crystal; symmetry; system; functional; remark; result
B2 PdAl; -; -1.2% biaxial strain in the (001) plane; r²SCAN+rVV10; doubtful: the k-mesh, or the interpolation on it, may be too coarse; "strain energy per atom 0.666 meV/atom; avg. in-plane stress (+ = tension) -1.262 GPa"
IrCuZnAl; I-4m2; -; HSE06; -; lowest zone-centre optic mode frequency (negative when imaginary) 93.51 cm-1
tetragonal barium metaniobate; P4/mmm; -; r²SCAN; -; formation energy per atom -3.05 eV per atom
trigonal SrMgCu2Ag2; P-3m1; -; HSE06; -; bulk elastic modulus 50 GPa
trigonal Na3H2F; P-3m1; -; r²SCAN; -; total (electronic + ionic) dielectric constant 6.9
rhombohedral Al5P2As2Sb; R3m; -; GFN1-xTB (tight binding); -; volume per atom 22.1 Å³/atom
trigonal HfMo3Ga2C2; P3m1; -; LDA; -; volume per atom 13.4 Å³/atom
rhombohedral Nb2Mn3Si; R-3m; -; PBEsol; without LO-TO splitting; top zone-centre optical mode 494 cm-1